Calculated properties

| Formula | Symmetry | Theory | Remark | Result |
|---|---|---|---|---|
| Cu$_3$Au(111)/LiGaO$_2$(010) interface | - | r2SCAN+rVV10 with HSE06 band edges | - | electron barrier 2.00 eV |
| P-1 CaGe2O5(10-1) on P3221 SiO2(10-10) | - | r2SCAN+rVV10 with HSE06 band edges | - | valence offset (film less substrate) 1.12 eV; conduction offset (film less substrate) -2.08 eV |
| tetragonal niobium digermanide (NbGe$_2$) | No. 139 | r2SCAN+rVV10 | - | work of adhesion to GaN(10−10) by r2SCAN+rVV10 1.95 J/m²; energy of the interface with GaN(10−10) by r2SCAN+rVV10 1.59 J/m²; wetting ratio with GaN(10−10) by r2SCAN+rVV10 0.67 |
| fcc Cu(100)/t-HfO$_2$(001) | - | r2SCAN+rVV10 | this method failed a lab check: work of separation | work of separation 1.08 J/m² |
| 3C-Ag(110)/orthorhombic SiSe$_2$(010), fit 4 | - | r2SCAN+rVV10 | this method failed a lab check: work of separation | work of separation 0.498 J/m² |
| P63/mmc PtSb(10-10) on Fd-3m Ge(110) | - | r2SCAN+rVV10 with HSE06 band edges | this method failed a lab check: a barrier's change between two metals on one substrate | electron barrier 0.656 eV; hole barrier 0.0146 eV |
| Pd$_2$Si contact to BeTe(110) | - | DFT (r2SCAN) | - | interface energy 1.21 J/m² |
| β-In$_{0.5}$Al$_{0.5}$GaO$_3$/β-AlGa$_{0.5}$In$_{0.5}$O$_3$ heterojunction, strained to β-Al$_{0.25}$In$_{0.5}$Ga$_{1.25}$O$_3$ (010) | - | a dielectric-dependent hybrid+SOC | - | electron barrier from the first layer into the second 0.165 eV; calculated first layer's gap 4.66 eV; calculated second layer's gap 5.04 eV |